[rev-vdW-DF2] hexagonal HfReS₂Se₂ (P6̄m2, no. 187), Br substitutional on Se (Br_Se), (0001) biaxial strain ε_∥ = +2.4% (ordered-cell indexing), 1 of 8 sublattice sites: energy of substitution = -0.63 eV
[LDA] monoclinic Sc₃In₂N₅ (C2/m, no. 12), Pb substitutional on Sc (Pb_Sc) (site 1 of 2), 1 of 9 replaced (remark: doubtful: it includes the strain energy of another functional's geometry): energy of substitution = 7.15 eV
[rVV10] orthorhombic SnGeSe₂ (Pmn2₁, no. 31), Cl substitutional on Se (Cl_Se) (next to 3 Ge), 1 of 16 replaced (remark: doubtful): energy of substitution = -0.11 eV
[GGA-PBEsol] bcc Fe (Im3̄m, no. 229), substitutional Nb impurity (Nb_Fe), 1 of 32 replaced: energy of substitution = -0.13 eV
[LDA] trigonal GaAlAsSb (P3m1, no. 156), Se substitutional on Sb (Se_Sb), (0001) biaxial strain ε_∥ = -2% (ordered-cell indexing), 1 of 9 sublattice sites (remark: doubtful): energy of substitution = -0.51 eV
[SevenNet-l3i5 (machine-learned potential)] delafossite AgInO2 (R-3m), P substituting for O, 1 in 14: energy of substitution = 3.29 eV
[LDA] 2H beta-GaSe, Cd substitutional on Ga (Cd_Ga), 1 of 16 replaced (remark: doubtful: it includes the strain energy of another functional's geometry): energy of substitution = 1.03 eV
[GGA-PBEsol] Sc3InN4 (C2/m), Al substituting for In, 1 in 4: energy of substitution = -2.47 eV
[GGA-PBEsol] trigonal CdZn₅S₆ (P3m1, no. 156), P substitutional on S (P_S) (site 2 of 6), 1 of 18 replaced: energy of substitution = 2.25 eV
[r²SCAN] trigonal SnSi₃ (P3m1, no. 156), Ga substitutional on Sn (Ga_Sn), 1 of 9 replaced: energy of substitution = -0.41 eV
[GGA-PBEsol] rhombohedral ScInN₂ (R3̄m, no. 166), Hf substitutional on Sc (Hf_Sc), 1 of 7 replaced (remark: doubtful: it includes the strain energy of another functional's geometry): energy of substitution = 1.00 eV
[PBE+D3(BJ)] trigonal InGa₃Se₃S (P3m1, no. 156), Pb substitutional on In (Pb_In), (0001) biaxial strain ε_∥ = +2% (ordered-cell indexing), 1 of 4 sublattice sites: energy of substitution = 1.38 eV
[r²SCAN] monoclinic Ge₅Si (P2₁, no. 4), B substitutional on Si (B_Si), 1 of 4 replaced (remark: doubtful: it includes the strain energy of another functional's geometry): energy of substitution = 0.97 eV
[GGA-PBE] Zr2InC MAX phase (P63/mmc), B substituting for C, 1 in 8 (remark: doubtful: it includes the strain energy of another functional's geometry): energy of substitution = 1.12 eV
[SevenNet-l3i5 (machine-learned potential)] trigonal SiC (P3m1, no. 156), B substitutional on C (B_C) (site 1 of 5), 1 of 20 replaced: energy of substitution = 1.71 eV
[r2SCAN+D3(BJ)] WHfSe2Te2 (P-6m2), Sb substituting for Te, 1 in 8 (remark: doubtful: the cell's symmetry or starting geometry may have kept it from a lower structure): energy of substitution = 1.00 eV